* Sc2CoRh3Sn2 [Fmmm]: HSE12s density of electronic states g(E) within roughly 0.2 eV on either side of the Fermi level 0.375 states/eV per atom
* KCoBr3 [P63/mmc, #194], ↑↓↑↓ spin stacking of (0001) planes: r2SCAN density of electronic states g(E) within roughly 0.2 eV on either side of the Fermi level 1.049 states/eV per atom, maximum local spin moment 2.514 μ_B, total energy with respect to the ferromagnetically initialised solution 334.3 meV per Co atom
* Zr2O [P-3m1, #164]: PBEsol density of electronic states g(E) within roughly 0.2 eV on either side of the Fermi level 0.332 states/eV per atom, mean magnitude of the group velocity on the Fermi surface 4.793 10⁵ m/s
* TaCoNiGa [F-43m, #216], with the lattice vectors of TaCoNiAl: HSE06 density of electronic states g(E) within roughly 0.2 eV on either side of the Fermi level 0.353 states/eV per atom, spin polarization ratio near the Fermi energy -22.84 %, shear modulus (VRH average) 54.95 GPa, isotropic Young's modulus in the Voigt–Reuss–Hill (VRH) scheme 152.4 GPa, elastic tensor component C11 238.2 GPa, elastic tensor component C12 218.5 GPa
* cubic perovskite BaNpO3: PBEsol+SOC (remark: doubtful) density of electronic states g(E) within roughly 0.2 eV on either side of the Fermi level 0.864 states/eV per atom
* HfRuNi4 [F-43m, #216]: r2SCAN density of electronic states g(E) within roughly 0.2 eV on either side of the Fermi level 1.103 states/eV per atom, spin polarization ratio near the Fermi energy -65.16 %, maximum local spin moment 0.904 μ_B
* PdGa4 [Ccce, #68]: LDA (remark: doubtful) density of electronic states g(E) within roughly 0.2 eV on either side of the Fermi level 0.326 states/eV per atom
* NiCd6 [R-3m, #166]: LDA density of electronic states g(E) within roughly 0.2 eV on either side of the Fermi level 0.295 states/eV per atom
* CuZnAs [P63mc]: WC density of electronic states g(E) within roughly 0.2 eV on either side of the Fermi level 0.095 states/eV per atom
* La3In2Ga [P-3m1, #164], biaxial ε∥ = +0.8%, (11-20) plane: r²SCAN+rVV10 density of electronic states g(E) within roughly 0.2 eV on either side of the Fermi level 0.456 states/eV per atom, energy difference ΔE with respect to the unstrained lattice 1.329 meV atom⁻¹, half-trace of the in-plane stress tensor (compression negative) 0.891 GPa
* quaternary Heusler CrFeCoGe [F-43m], -0.8% biaxial strain in the (001) plane: PBEsol density of electronic states g(E) within roughly 0.2 eV on either side of the Fermi level 0.740 states/eV per atom, mean magnitude of the group velocity on the Fermi surface 1.369 10⁵ m/s, spin polarization ratio near the Fermi energy 98.33 %, maximum local spin moment 1.688 μ_B, MAE per atom (> 0 for easy axis) 0.011 meV atom⁻¹, magneto-crystalline anisotropy energy (MAE) per volume (positive values favour an easy axis) 0.162 MJ/m³
* ZrCuAl [Imma]: LDA density of electronic states g(E) within roughly 0.2 eV on either side of the Fermi level 1.156 states/eV per atom
* Zr4C2PSe [P-6m2, #187], with the lattice vectors of Ti4C2PSe: PBEsol density of electronic states g(E) within roughly 0.2 eV on either side of the Fermi level 0.356 states/eV per atom, shear modulus (VRH average) 172.4 GPa, isotropic Young's modulus in the Voigt–Reuss–Hill (VRH) scheme 451.6 GPa, elastic tensor component C11 518.7 GPa, elastic tensor component C12 288.7 GPa, elastic tensor component C13 336.9 GPa
* VW2Se6 [P-31m, #162]: LDA (remark: doubtful) density of electronic states g(E) within roughly 0.2 eV on either side of the Fermi level 0.355 states/eV per atom
* TaS2 [Fmm2, #42]: rev-vdW-DF2 density of electronic states g(E) within roughly 0.2 eV on either side of the Fermi level 0.770 states/eV per atom, mean magnitude of the group velocity on the Fermi surface 2.652 10⁵ m/s
* Pt7Al [Fm-3m, #225], +3% strain along the [111] axis, no transverse cell relaxation: r²SCAN+SOC (remark: doubtful: the average over energy may be far from the value at the Fermi level itself, and can even change the other way) density of electronic states g(E) within roughly 0.2 eV on either side of the Fermi level 0.973 states/eV per atom
* Au3Ni4Si [P4/mmm, #123], under an applied pressure of 9 GPa: revTPSS (remark: doubtful: the average over energy may be far from the value at the Fermi level itself, and can even change the other way) density of electronic states g(E) within roughly 0.2 eV on either side of the Fermi level 0.854 states/eV per atom
* Ti5In4 [I4/mmm, #139]: r2SCAN density of electronic states g(E) within roughly 0.2 eV on either side of the Fermi level 0.645 states/eV per atom
* NbSnPtTe6 [R3, #146], biaxial ε∥ = +2%, (0001) plane: v2-sregTM density of electronic states g(E) within roughly 0.2 eV on either side of the Fermi level 0.447 states/eV per atom
* PtZrSe3Te [Pm, #6], with the lattice vectors of HfZrSe3Te: r²SCAN+rVV10 density of electronic states g(E) within roughly 0.2 eV on either side of the Fermi level 0.137 states/eV per atom
* UNi2Ge2 [I4/mmm, #139]: PBEsol (remark: not the ground state; doubtful) density of electronic states g(E) within roughly 0.2 eV on either side of the Fermi level 1.797 states/eV per atom, maximum local spin moment 1.668 μ_B
* Hf2ZrO [Cc]: v2-sregTM density of electronic states g(E) within roughly 0.2 eV on either side of the Fermi level 0.335 states/eV per atom
* Co4Ni2Pd3 [Immm, #71], with the lattice vectors of Ir4Ni2Pd3: r2SCAN density of electronic states g(E) within roughly 0.2 eV on either side of the Fermi level 0.718 states/eV per atom, spin polarization ratio near the Fermi energy -60.06 %, maximum local spin moment 2.163 μ_B
* MoSn2S5Se [P3m1, #156]: HSE06 density of electronic states g(E) within roughly 0.2 eV on either side of the Fermi level 0.081 states/eV per atom